Simulation summary

gaseous FeOF, name: fluorooxoiron by ωB97M-V//ωB97X-D3(BJ) (remark: the quartet is spin-contaminated, so the true gap may differ much; a ground state's spin is unsure) → electronic energy difference E(quartet) − E(sextet) 0.00 eV
gaseous Mo(CO)(PMe3)⁺, sextet, cation of: carbonyl(trimethylphosphine)molybdenum by r2SCAN-D4//ωB97X-D3(BJ) → electronic energy difference E(quartet) − E(sextet) 0.09 eV
gaseous RuI2⁺, sextet, cation of: ruthenium diiodide by ωB97M-V//ωB97X-D3(BJ) (remark: a ground state's spin is unsure) → electronic energy difference E(quartet) − E(sextet) -0.16 eV
gaseous FeF, name: iron monofluoride by B2GP-PLYP-D3(BJ)//ωB97X-D3(BJ) (remark: the quartet is spin-contaminated, so the true gap may differ much; a ground state's spin is unsure) → electronic energy difference E(quartet) − E(sextet) 0.34 eV
gaseous Fe(allyl), name: (allyl)iron by ωB97M-V//ωB97X-D3(BJ) (remark: a ground state's spin is unsure) → electronic energy difference E(quartet) − E(sextet) -0.06 eV
gaseous WH2⁺, sextet, rearranged, cation of: tungsten dihydride by ωB97M-V//ωB97X-D3(BJ) → electronic energy difference E(quartet) − E(sextet) 0.19 eV
gaseous CrI2⁺, sextet, rearranged, cation of: chromium diiodide by ωB97M-V//ωB97X-D3(BJ) (remark: the quartet is spin-contaminated, so the true gap may differ much) → electronic energy difference E(quartet) − E(sextet) 0.19 eV
gaseous MoCl(NMe2)⁻, sextet, anion of: chloro(dimethylamido)molybdenum by B2GP-PLYP-D3(BJ)//ωB97X-D3(BJ) (remark: a ground state's spin is unsure) → electronic energy difference E(quartet) − E(sextet) 0.10 eV
gaseous FeI2⁺, sextet, cation of: iron diiodide by PBE0-D3(BJ)//ωB97X-D3(BJ) (remark: the quartet is spin-contaminated, so the true gap may differ much; a ground state's spin is unsure) → electronic energy difference E(quartet) − E(sextet) 0.34 eV
gaseous FeBr, name: iron monobromide by ωB97M-V//ωB97X-D3(BJ) (remark: a ground state's spin is unsure) → electronic energy difference E(quartet) − E(sextet) -0.17 eV
gaseous FeF2(CO)2⁺, sextet, cation of: dicarbonyldifluoroiron by r2SCAN-D4//ωB97X-D3(BJ) (remark: a ground state's spin is unsure) → electronic energy difference E(quartet) − E(sextet) -0.17 eV
gaseous Fe(O2CH)2⁺, sextet, cation of: bis(formato)iron by B2GP-PLYP-D3(BJ)//ωB97X-D3(BJ) → electronic energy difference E(quartet) − E(sextet) 0.43 eV
gaseous FeOCl2⁻, sextet, anion of: dichlorooxoiron by PBE0-D3(BJ)//ωB97X-D3(BJ) (remark: the quartet is spin-contaminated, so the true gap may differ much) → electronic energy difference E(quartet) − E(sextet) 0.39 eV
gaseous MoMeF⁻, sextet, anion of: fluoro(methyl)molybdenum by B2GP-PLYP-D3(BJ)//ωB97X-D3(BJ) (remark: a ground state's spin is unsure) → electronic energy difference E(quartet) − E(sextet) 0.27 eV
gaseous WHCl⁻, sextet, anion of: chlorohydridotungsten by r2SCAN-D4//ωB97X-D3(BJ) → electronic energy difference E(quartet) − E(sextet) 0.54 eV
gaseous Re(NH2)⁻, sextet, anion of: amidorhenium by ωB97M-V//ωB97X-D3(BJ) (remark: a structure keeps a stray imaginary mode) → electronic energy difference E(quartet) − E(sextet) 0.59 eV